orthorhombic Bi₂NiHo₅ (space group No. 62); r2SCAN+rVV10; density: 10.21 g/cm³; energy above competing phases: -16 meV/atom; states at Fermi level: 0.52 per eV per atom
monoclinic NaBrO₂(0 1 1) (space group No. 14); r²SCAN; surface energy: 0.02 J/m2
orthorhombic AlMoGe(3 1 1) (space group No. 22); r²SCAN; surface energy: 1.87 J/m2
monoclinic In₂Ag₂Te₃S (space group No. 5); HSE06+D3; net moment: 0.00 μB/atom
cubic Ga₁₆Ni₇Ti₆ (space group No. 225), temperature: 1200; PET-MAD, by classical dynamics at 300 K; linear thermal expansion at 300 K in dynamics under a universal potential: 15.2 10⁻⁶/K
monoclinic Hg₄SiSe₆(2 0 1) (space group No. 9); r2SCAN+rVV10; surface energy: 0.41 J/m2
tetragonal ZnPt₂Nb (space group No. 139); r²SCAN; shear modulus: 59 GPa; Young's modulus: 164 GPa
ScBe5 (space group P6/mmm); r²SCAN; density: 2.39 g/cm³; energy above competing phases: -36 meV/atom; cohesive energy: 4.05 eV/atom; states at Fermi level: 0.24 per eV per atom; vs lab value: density = 2.381 g/cm³ (X-ray density)
orthorhombic RuTi₃(0 1 2) (space group No. 71); r²SCAN; work function: 3.58 eV
CdZn2S3 (space group Cmc21); r²SCAN; net moment: 0.00 μB/atom
Zn2O(SO4) (space group C2/m), (201) surface; r2SCAN+rVV10; surface energy: 0.61 J/m2
trigonal Pb₂Cu₂Ca₃As₄ (space group No. 164); r²SCAN; shear modulus: 25 GPa; Young's modulus: 61 GPa
triclinic ScAg₁₆Y₁₅Se₃₂(1 1 1̄) (space group No. 1); r²SCAN; surface energy: 0.56 J/m2
monoclinic ZnBa₂O₃ (space group No. 15), Oᵢ; r2SCAN, against HSE06's band edges; defect's acceptor level, above the valence-band top: 2.09 eV; defect's deepest level, from the nearer band edge: 2.20 eV
orthorhombic BeCdS₂ (space group No. 33); G0W0 with spin-orbit coupling; computed band gap: 4.02 eV
TiTa4W3 (space group Pmmm); r²SCAN; shear modulus: 82 GPa; Young's modulus: 218 GPa
trigonal CrInTeO₆ (space group No. 150); r2SCAN+U+rVV10; bulk modulus: 187 GPa
tetragonal Cd₄TeSe₂S (space group No. 121); r²SCAN; electronic permittivity by r2SCAN: 6.57
α-PbO2-type GeO2 (space group Pbcn); r2SCAN+rVV10; shear modulus: 150 GPa; Young's modulus: 380 GPa; vs lab value: GeO2 (amorphous, vitreous): shear modulus = 18.9 GPa (77 K), Young's modulus = 43.3 GPa (298 K)
orthorhombic NiNd₂BaO₅ (space group No. 71), ion: Cu, by: interstitial, directions: 1; a learned potential (on structures that it relaxed and DFT didn't); migration barrier for interstitial Cu along the easiest path, by a learned potential: 1.793 eV
rhombohedral BaGeF₆ (space group No. 166); r2SCAN+U; net moment: 0.00 μB/atom
trigonal SnCo₃Ti₂(101̄2) (space group No. 164); r²SCAN; surface energy: 2.34 J/m2
cubic SnTh₃ (space group No. 221); r²SCAN; net moment: 0.00 μB/atom
Cs3PrO3 (space group C2/m); r2SCAN0; volume: 28.4 Å³/atom
orthorhombic TiLu₄N₅ (space group No. 71); r²SCAN; bulk modulus: 202 GPa
orthorhombic FeMn₃Ge₂ (space group No. 72); r2SCAN+rVV10; energy of formation: -0.18 eV/atom
hexagonal close-packed Zr(0001); the study of adsorption in HSE06 (starting from r2SCAN's structures); adsorption energy of CO by HSE06: -3.592 eV
triclinic Lu₂B₄O₉ (space group No. 2); HSE; computed band gap: 7.72 eV
gamma-WFe₂O₆; r2SCAN+U; energy of a vacancy of O in a face: 2.59 eV
AgZr2(PO4)3 (space group R-3c); r2SCAN+rVV10; elongation of the equilibrium shape: 1; flatness of the equilibrium shape: 1.03; share of the equilibrium shape on its main form of face: 79 %; mean surface energy of the equilibrium shape: 0.95 J/m²; formation energy of a 5 nm particle: -2.654 eV per atom; sphericity of the equilibrium shape: 0.862
LaGa2Al2 (space group I4/mmm); r²SCAN; energy of formation: -0.55 eV/atom
orthorhombic CdGeN₂ (space group No. 33); r2SCAN+rVV10 (remark: no self-trapped carrier was found); hole self-trapping energy: 0.00 eV